First-principles data

ordered Ta₀.₅Nb₀.₅Si₀.₇₅Ge₀.₂₅ in No. 6, ε_biax = -1.5% in the (001) plane / DFT-PBEsol / DOS near EF (about ±0.2 eV) 0.363 states/eV per atom / energy difference ΔE with respect to the unstrained lattice 4.401 meV atom⁻¹ / mean in-plane stress (negative in compression) -3.071 GPa
ordered Sn₀.₁₂₅Ge₀.₂₅Si₀.₆₂₅ in No. 156, ε_biax = +0.8% in the (0001) plane / PBEsol+SOC / DOS near EF (about ±0.2 eV) 0.113 states/eV per atom
Si₅C₃Ge₂ in No. 160, +1% biaxial strain in (0001), no Poisson relaxation / DFT-PBEsol / DOS near EF (about ±0.2 eV) 0.228 states/eV per atom
HfPtSe4 in C2/m / DFT (LDA) / DOS near EF (about ±0.2 eV) 0.139 states/eV per atom